LiGaCl4 in I-4 / r²SCAN+rVV10 / magnitude of e²qQ/h at the Ga site 0.468 MHz / highest zero-field quadrupole resonance frequency of the Ga nuclei 0.234 MHz / principal component of the electric field gradient at the chlorine site 17.2 ×10²¹ V/m² / asymmetry parameter η of the Cl EFG tensor 0.25 / magnitude of e²qQ/h at the Cl site 33.9 MHz / highest zero-field quadrupole resonance frequency of the Cl nuclei 17.1 MHz
tetragonal La2Ir4CuAs3 in P-4m2, tetragonal / r2SCAN / magnitude of e²qQ/h at the Cu site 2.82 MHz / highest zero-field quadrupole resonance frequency of the Cu nuclei 1.41 MHz
monoclinic La8CuZn2 in C2/m, monoclinic / r2SCAN / magnitude of e²qQ/h at the Zn site 8.39 MHz / highest zero-field quadrupole resonance frequency of the Zn nuclei 2.42 MHz
Hg2CrTa2Se6 in C2/m / r²SCAN+rVV10 / magnitude of e²qQ/h at the Ta site 975 MHz / highest zero-field quadrupole resonance frequency of the Ta nuclei 209 MHz
monoclinic ordered Cs0.5K0.5CoBr3 in C2/c, monoclinic / r²SCAN+U+rVV10 / magnitude of e²qQ/h at the K site 1.08 MHz / highest zero-field quadrupole resonance frequency of the K nuclei 0.548 MHz / principal component of the electric field gradient at the cobalt site 0.67 ×10²¹ V/m² / asymmetry parameter η of the Co EFG tensor 0.57 / magnitude of e²qQ/h at the Co site 6.78 MHz / highest zero-field quadrupole resonance frequency of the Co nuclei 1.40 MHz
monoclinic RbCuCl3 in C2/c, monoclinic / r²SCAN+U+rVV10 / magnitude of e²qQ/h at the Cu site 84.3 MHz / highest zero-field quadrupole resonance frequency of the Cu nuclei 42.8 MHz
SrZnIn4 in Cmcm / r2SCAN / magnitude of e²qQ/h at the Zn site 0.472 MHz / highest zero-field quadrupole resonance frequency of the Zn nuclei 0.139 MHz
AlSb2S4Cl in C2/m / r²SCAN+rVV10 / magnitude of e²qQ/h at the Cl site 14.2 MHz / highest zero-field quadrupole resonance frequency of the Cl nuclei 8.06 MHz